First-principles data

Mg4Au3Ge [#166] was studied in PET-MAD-S 1.6 (machine-learned potential), where its c44 equals 15.52 GPa, its VRH Poisson's ratio equals 0.392, its polycrystalline longitudinal sound velocity equals 3.286 km s⁻¹, its aggregate shear-wave velocity V_S equals 1.385 km s⁻¹ and its θ_D^el equals 178.4 K.
rock-salt ScSb [Fm-3m] was studied in DFT-LDA, where its c44 equals 24.68 GPa, its VRH Poisson's ratio equals 0.278, its polycrystalline longitudinal sound velocity equals 4.756 km s⁻¹, its aggregate shear-wave velocity V_S equals 2.637 km s⁻¹ and its θ_D^el equals 304.6 K.
Within SevenNet-l3i5 (machine-learned potential), Al2AgAuO4 [#187] is found to have a c44 of 21.96 GPa and a VRH Poisson's ratio of 0.343.
TaTiW2 [#225] was studied in vdW-DF2, where its c44 equals 55.44 GPa, its VRH Poisson's ratio equals 0.374, its polycrystalline longitudinal sound velocity equals 4.359 km s⁻¹, its aggregate shear-wave velocity V_S equals 1.954 km s⁻¹ and its θ_D^el equals 252.6 K.
Mn3NbFe2 [#123] was studied in SevenNet-0 (machine-learned potential) (remark: doubtful: it relaxed to a cell whose proportions differ from the given one's by over 8%), where its c44 equals 81.62 GPa, its VRH Poisson's ratio equals 0.357, its polycrystalline longitudinal sound velocity equals 5.945 km s⁻¹, its aggregate shear-wave velocity V_S equals 2.805 km s⁻¹ and its θ_D^el equals 408.4 K.
TaNbInB [P-3m1] was studied in MACE-MPA-0 (machine-learned potential), where its c44 equals 77.65 GPa, its VRH Poisson's ratio equals 0.292, its polycrystalline longitudinal sound velocity equals 4.909 km s⁻¹, its aggregate shear-wave velocity V_S equals 2.661 km s⁻¹ and its θ_D^el equals 347.0 K.
Within SevenNet-0 (machine-learned potential), AlGeTaO6 [#102] is found to have a c44 of 112.3 GPa, a VRH Poisson's ratio of 0.271, a polycrystalline longitudinal sound velocity of 7.322 km s⁻¹, an aggregate shear-wave velocity V_S of 4.107 km s⁻¹ and a θ_D^el of 625.4 K.
Within PET-OMAD-S (machine-learned potential), Mg3Cd2ZnTe6 [P-4m2] is found to have a c44 of 17.17 GPa, a VRH Poisson's ratio of 0.349, a polycrystalline longitudinal sound velocity of 3.413 km s⁻¹, an aggregate shear-wave velocity V_S of 1.645 km s⁻¹ and a θ_D^el of 172.2 K.
NaMnAsO4 [#82] was studied in SevenNet-0 (machine-learned potential), where its c44 equals 20.94 GPa, its VRH Poisson's ratio equals 0.311, its polycrystalline longitudinal sound velocity equals 4.241 km s⁻¹, its aggregate shear-wave velocity V_S equals 2.223 km s⁻¹ and its θ_D^el equals 290.6 K.
Ga3B5N7P [P3m1] was studied in SevenNet-0 (machine-learned potential), where its c44 equals 65.81 GPa, its VRH Poisson's ratio equals 0.325, its polycrystalline longitudinal sound velocity equals 8.027 km s⁻¹, its aggregate shear-wave velocity V_S equals 4.087 km s⁻¹ and its θ_D^el equals 664.1 K.
RaNiCl6 [R-3m] was studied in PET-MAD-S 1.6 (machine-learned potential), where its c44 equals 13.82 GPa, its VRH Poisson's ratio equals 0.287, its polycrystalline longitudinal sound velocity equals 3.245 km s⁻¹, its aggregate shear-wave velocity V_S equals 1.775 km s⁻¹ and its θ_D^el equals 199.7 K.
Within PET-MAD-S 1.6 (machine-learned potential), SrLi6F8 [#148] is found to have a c44 of 25.54 GPa, a VRH Poisson's ratio of 0.311, a polycrystalline longitudinal sound velocity of 5.610 km s⁻¹, an aggregate shear-wave velocity V_S of 2.939 km s⁻¹ and a θ_D^el of 447.1 K.
Within HSE06 hybrid DFT, LiHfPd2 [#225] is found to have a c44 of 26.89 GPa and a VRH Poisson's ratio of 0.450.
Ag7Au2 [#139] was studied in PET-OMat-S (machine-learned potential), where its c44 equals 33.70 GPa, its VRH Poisson's ratio equals 0.395, its polycrystalline longitudinal sound velocity equals 3.248 km s⁻¹, its aggregate shear-wave velocity V_S equals 1.355 km s⁻¹ and its θ_D^el equals 174.7 K.
Within EAM (force field), Fe3Co4Pd3 [P3m1] is found to have a c44 of 43.62 GPa, a VRH Poisson's ratio of 0.354, a polycrystalline longitudinal sound velocity of 4.798 km s⁻¹, an aggregate shear-wave velocity V_S of 2.282 km s⁻¹ and a θ_D^el of 328.2 K.
Within PET-OMat-S (machine-learned potential), FeCu4Ni4 [#139] is found to have a c44 of 103.8 GPa, a VRH Poisson's ratio of 0.321, a polycrystalline longitudinal sound velocity of 5.470 km s⁻¹, an aggregate shear-wave velocity V_S of 2.807 km s⁻¹ and a θ_D^el of 417.1 K.